Relaxed structures from a DFT study of the reaction O-Si(NCO)3* + NH3 → O-Si(NCO)2(NH2)* + HNCO (co-reactant's ligand exchange; following O-H* + Si(NCO)4 → O-Si(NCO)3* + HNCO; the grafted Si is bonded to one O of the surface) on α-cristobalite SiO2(101) with 4.9 single silanols per nm²

They can include metastable forms, forms that only their symmetry keeps from distorting, and reference structures, such as a clean host or a free molecule. Many lattices were held, and may come from another functional. Learned potentials proposed many of the starting structures, and made any amorphous part.

A slab (2 C, 17 H, 3 N, 66 O and 33 Si atoms), relaxed in r2SCAN+rVV10 with the first 40 atoms held:
121
Lattice="12.8567 0 0 -2.0524 12.6918 0 0 0 25" pbc="T T F"
H 7.08 2.814 6
H 3.353 5.987 6
H -0.375 9.16 6
H 8.755 12.333 6
H 1.73 0.184 6.474
H 10.859 3.357 6.474
H 7.132 6.53 6.474
H 3.405 9.703 6.474
O 5.86 1.102 7.332
O 2.133 4.275 7.332
O 11.262 7.448 7.332
O 7.535 10.621 7.332
Si 6.589 2.542 7.355
Si 2.862 5.715 7.355
Si -0.866 8.888 7.355
Si 8.264 12.061 7.355
Si 2.254 0.294 7.843
O 9.266 0.518 7.774
Si 11.383 3.467 7.843
O 5.539 3.691 7.774
Si 7.656 6.64 7.843
O 1.812 6.864 7.774
Si 3.929 9.813 7.843
O 10.942 10.037 7.774
O 0 2.816 7.898
O 9.129 5.989 7.898
O 5.402 9.162 7.898
O 1.675 12.335 7.898
Si 5.232 0.017 8.345
O 2.383 1.84 8.29
Si 1.505 3.19 8.345
O 11.512 5.013 8.29
Si 10.634 6.363 8.345
O 7.785 8.186 8.29
Si 6.907 9.536 8.345
O 4.058 11.358 8.29
O 7.806 2.577 8.414
O 4.078 5.75 8.414
O 0.351 8.923 8.414
O 9.48 12.096 8.414
Si 5.382 4.896 8.848
Si 10.774 11.236 8.839
Si 9.104 1.717 8.85
O 10.409 2.672 8.867
O 6.683 5.851 8.866
Si 1.65 8.067 8.852
O 2.954 9.021 8.867
O -0.774 12.187 8.869
O 5.26 0.639 9.843
O 1.516 3.792 9.849
O 10.655 7.021 9.817
O 6.982 10.18 9.817
O 8.895 1.122 10.336
O 10.525 10.606 10.301
O 5.207 4.336 10.353
O 1.456 7.506 10.356
O 5.562 8.491 11.227
Si 4.682 0.367 11.325
Si 0.938 3.536 11.339
O 9.376 5.283 11.281
Si 10.077 6.741 11.295
Si 6.361 9.898 11.27
O 1.839 11.645 11.289
O 0.154 2.127 11.36
O 5.323 11.086 11.61
O 3.666 1.551 11.744
O -0.068 4.736 11.733
O 9.009 7.884 11.695
Si 9.484 1.286 11.836
Si -1.736 10.773 11.788
O 10.944 0.614 11.944
Si 5.784 4.539 11.853
Si 2.015 7.673 11.867
O -0.265 10.097 11.86
O 7.251 3.895 12.01
O 3.491 7.04 11.996
O 9.627 2.842 12.236
O -1.551 12.328 12.165
O 5.885 6.091 12.284
O 11.299 6.815 12.347
Si 5.017 7.45 12.344
O 2.136 9.232 12.309
Si 1.215 10.557 12.299
O 5.869 0.354 12.425
Si 12.465 0.977 12.366
O 2.158 3.557 12.404
Si 8.793 4.22 12.36
O 7.523 9.904 12.388
O 8.464 0.523 12.84
Si 3.5 2.763 12.8
O 4.771 3.755 12.839
Si -0.283 5.926 12.803
Si 8.842 9.058 12.806
O 10.14 10.023 12.824
Si 5.157 12.201 12.765
O 1.011 6.901 12.869
O 5.215 8.074 13.831
O 1.185 11.233 13.774
O 12.588 1.448 13.903
O 8.898 4.822 13.862
H 5.036 9.013 13.978
O 4.995 11.35 14.142
H 9.786 4.892 14.235
O 3.376 2.162 14.321
O -0.593 5.263 14.25
O 8.711 8.485 14.312
H 0.298 0.866 14.448
H 7.947 7.93 14.501
H 3.968 2.588 14.947
H -0.683 5.898 14.972
H 5.08 11.765 15.007
H 2.239 0.871 15.207
Si 0.544 11.278 15.245
N 1.723 0.027 15.467
N -0.507 9.977 15.529
C -0.785 8.818 15.62
O -1.102 7.698 15.741
H 1.28 0.151 16.369
N 1.841 11.1 16.359
C 2.956 11.481 16.581
O 4.045 11.821 16.853
